Computed values

NbW2S6 [P-3m1] (at 3 GPa) was studied in r2SCAN+rVV10, where its average volume per atom equals 17.5 Å3/atom.

orthorhombic HfO8Ti2V [Pmmm, no. 47] ([001] axis strained uniaxially by -2%) was studied in PBEsol, where its average volume per atom equals 10.6 Å3/atom.

Within PW91, cubic LaO6Sr2Ti [Fm-3m, no. 225] is found to have a density of states N(E) averaged over approximately EF ± 0.2 eV of 0.767 states/eV per atom.

hexagonal ordered W0.5Mo0.5SSe [P-6m2, no. 187] was studied in LDA, where its average electron effective mass equals 0.49 m_0.

orthorhombic ordered Hf0.25Ti0.75O2 [Pmmm, no. 47] was studied in optB86b-vdW, where its computed minimum direct band gap equals 1.823 eV.

Within r2SCAN, tetragonal O8Si3Ti [P-4m2, no. 115] is found to have an E_form of -3.03 eV per atom.

Within LDA, trigonal N6Nb4TaZr [P3m1, no. 156] (under an applied pressure of 20 GPa) is found to have a density of states N(E) averaged over approximately EF ± 0.4 eV of 0.415 states/eV per atom.

NiInSn [Cm] was studied in LDA (remark: doubtful), where its density of states N(E) averaged over approximately EF ± 0.2 eV equals 0.393 states/eV per atom.